| formula | symmetry | system | functional | result |
|---|---|---|---|---|
| InCr₂NbB₄ | Pmmm | - | GGA-PBEsol | density of states within about 0.2 eV of the Fermi energy 0.497 states/eV per atom; G_VRH 112.2 GPa; Hill-averaged Young's modulus 287.5 GPa; VRH Poisson's ratio 0.282; longitudinal wave velocity of the polycrystalline aggregate 7.109 km s⁻¹; vt (polycrystal) 3.918 km s⁻¹ |
| Cr8Ru | I4/mmm | -1.5% biaxial strain in the (001) plane | GGA-PBEsol | density of states within about 0.2 eV of the Fermi energy 0.983 states/eV per atom; ΔE vs. the undeformed cell 9.591 meV per atom; direction-averaged in-plane stress σip (positive for tension) -9.008 GPa |
| RuCuCe₂Si₂ | P4̄m2 | -0.75% biaxial strain in the (001) plane | r²SCAN | density of states within about 0.2 eV of the Fermi energy 1.310 states/eV per atom; spin polarization near the Fermi level 49.66 %; largest atomic spin magnetic moment 0.947 μ_B |
| Ti3V2N4 | C2/m | at 16 GPa | r²SCAN | density of states within about 0.2 eV of the Fermi energy 0.247 states/eV per atom |